rev-vdW-DF2 run on Mo3Ti, thin film exposing the (010) face, ≈9-Å-thick layer, film plane {110} in the underlying cubic frame, outermost Ti exchanged for Ta finished: D(E) averaged from about 0.2 eV below to about 0.2 eV above EF = 0.801 states/eV per atom
DFT (LDA) run on Al2Cu8AgPt (#1), silver-site lithium, 1 out of 4 (remark: doubtful: it includes the strain energy of another functional's geometry) finished: ΔE_sub = -0.53 eV
HSE12 run on Ag2Ba (#191), (11-20) facet, 14.4 Å thick film (remark: doubtful: it includes the strain energy of another functional's geometry) finished: E_surf = 0.57 J/m2
MACE-MPA-0 (machine-learned potential) run on Y2BaS3 (#164) (remark: without LO-TO splitting) finished: highest phonon wavenumber at q = 0 (without LO–TO splitting) = 263 1/cm
AM05 run on Fe2MnSi (#225), manganese-site cobalt, 1 out of 8 finished: D(E) averaged from about 0.4 eV below to about 0.4 eV above EF = 0.936 states/eV per atom, degree of spin polarisation around EF = 61.61 %, net spin magnetic moment per cell = 23.01 Bohr magnetons, highest spin magnetic moment among all atomic sites = 2.385 Bohr magnetons
PBEsol+SOC run on Fe4MnSc (#216), iron-site molybdenum, 25% Mo substitution (remark: doubtful) finished: D(E) averaged from about 0.4 eV below to about 0.4 eV above EF = 0.880 states/eV per atom, net spin magnetic moment per cell = 7.222 Bohr magnetons, highest spin magnetic moment among all atomic sites = 3.309 Bohr magnetons, highest atom-resolved orbital moment mL in absolute value = 0.045 Bohr magnetons
r2SCAN+rVV10 run on W2N3 (P63/mmc), sheet, 1 layer finished: calculated bandgap energy = 0.00 eV
hybrid DFT (HSE06) run on Cs2NaCrF6 (Fm-3m), (110) surface, 6.1 Å film finished: highest spin magnetic moment among all atomic sites = 2.546 Bohr magnetons
DFT (r2SCAN) run on AgRu5Y6 (#71), (001) facet, 21.5 Å thick film finished: D(E) averaged from about 0.2 eV below to about 0.2 eV above EF = 0.622 states/eV per atom
DFT (LDA) run on InLiSe2 (#166), (10-10) facet, 7.9 Å thick film finished: electron work function = 5.42 eV
DFT (PBEsol) run on Al2GeS (#122), (110) facet, 7.9 Å thick film finished: CBM depth below vacuum = 4.36 eV
MACE-MPA-0 (machine-learned potential) run on Tl5Nb2S4Br9 (#12), thallium-site lead (6-fold site), 1 out of 10 finished: ΔE_sub = 0.19 eV
hybrid DFT (HSE06) run on AgLaO (#129), silver-site manganese, 1 out of 8 (remark: doubtful: the moment doesn't fit the electron count, so bands are partly filled on this k-mesh) finished: calculated energy of the lowest unoccupied state relative to the highest occupied state = 0.000 eV, net spin magnetic moment per cell = 5 Bohr magnetons, highest spin magnetic moment among all atomic sites = 4.514 Bohr magnetons
mTASK run on InSiS3 (#12), atomically thin sheet, 1 ML finished: conduction-band effective mass = 0.69 m0
TM run on Mo2TiWSe7S (#1), two widely spaced dopants (remark: doubtful: it includes the strain energy of another functional's geometry) finished: defect pairing energy (negative when pairing is favourable) = 0.094 eV
HSE06+D3 run on ZnYPS (#166), atomically thin sheet, thickness of 2 layers finished: cleavage energy = 0.22 J/m2
MGGAC run on InNiY2 (#123), (110) facet, 7.2 Å thick film finished: electron work function = 3.53 eV
DFT (PBEsol) run on Rh2IrTa3 (#123) (remark: without LO-TO splitting) finished: highest phonon wavenumber at q = 0 (without LO–TO splitting) = 195 1/cm
DFT (LDA) run on Ti2SiSb3 (#115), antimony-site bismuth (9-fold site), 1 out of 12 (remark: doubtful: it includes the strain energy of another functional's geometry) finished: ΔE_sub = 0.45 eV
hybrid DFT (HSE06) run on Ca4AuSnN2 (Amm2), (010) surface, 8.7 Å film finished: D(E) averaged from about 0.2 eV below to about 0.2 eV above EF = 0.314 states/eV per atom
DFT (PBEsol) run on PtCo4Fe3 (#139), neutral platinum-on-cobalt antisite defect, 32 atoms/cell (remark: doubtful: the result may have an error that comes from the set-up or the analysis) finished: average nearest-neighbor outward relaxation at the defect site = 0.048 Å
hybrid DFT (HSE06) run on HgCuAgGeSe4 (#82), neutral germanium vacancy defect, 32 atoms per supercell, pure elements as reference (remark: doubtful: it includes the strain energy of another functional's geometry) finished: formation energy = 4.26 eV
DFT (r2SCAN) run on Ga5In3N4As4 (#156), gallium-site zinc (site 2 of 5), 6.67% Zn substitution finished: calculated energy of the lowest unoccupied state relative to the highest occupied state = 0.000 eV
DFT (r2SCAN) run on D022 TaPd3 (I4/mmm), Ni substituting for Ta, 1 in 9 finished: lattice constant a = 3.897 Å, length of lattice vector c = 7.942 Å, mean dopant-site bond length (CN = 12) = 2.774 Å, lattice volume change on a per-atom basis = -0.686 %